DFT results

At the HSE06 at r2SCAN's lattice level, C on O's site next to Sr on Hf's site in HfZrO4 [Pc] (polar orthorhombic phase, Hf and Zr in alternate (001) planes, charge -2, at a 4-fold site of O, C1 symmetry) shows a C–O bond length at the defect of 1.552 Å.
According to r2SCAN+rVV10, a C atom (in C5HF6O2; bonded to O and 2 C; one of 2 alike) of reacted hexafluoroacetylacetone (enol) (split into C5HF6O2 (on Hf) and H (on O)) on aminated m-HfO2(001) surface with bridging NH2 and bridging OH coverages of 3.8 and 3.8 nm⁻², respectively (coverage 0.95 per nm²) (remark: the surface is metastable, as it has a lower form; other products may be lower) has a length of the C–O bond of 1.24 Å, a shortest C–C bond of 1.41 Å, a maximum bond distance r_max(C–C) of 1.54 Å and a height above the topmost non-hydrogen atom of the adsorbate-free surface of 3.0 Å.
At the r2SCAN+rVV10 level, a C atom (bonded to O and Co, and to O of the surface) of intact adsorbed dicobalt hexacarbonyl tert-butylacetylene on clean α-Al2O3(0001) (coverage 0.73 per nm²) (remark: a bond of the surface opens) shows a length of the C–O bond of 1.24 Å, a length of the C–Co bond of 1.96 Å, a C–O bond length to the surface of 1.36 Å and a height above the topmost non-hydrogen atom of the adsorbate-free surface of 1.6 Å.